The (102) surface of MgPt2Zn [P4/mmm, No. 123] was studied in PET-MAD, on a structure that it relaxed and DFT didn't, where its MLIP adsorption energy E_ads of C at the MLIP-relaxed geometry equals 3.15 eV, its adsorption energy E_ads of CH3 (structure optimized and energy computed with a machine-learning interatomic potential) equals 0.30 eV and its adsorption energy difference E_ads(C) − E_ads(CH3) from MLIP relaxations equals 2.84 eV.
The (001) surface of LaIrZnSn2 [P4/nmm] was studied in learned potential, on a structure that it relaxed and DFT didn't, where its MLIP adsorption energy E_ads of C at the MLIP-relaxed geometry equals 3.44 eV, its adsorption energy E_ads of CH3 (structure optimized and energy computed with a machine-learning interatomic potential) equals 0.70 eV and its adsorption energy difference E_ads(C) − E_ads(CH3) from MLIP relaxations equals 2.75 eV.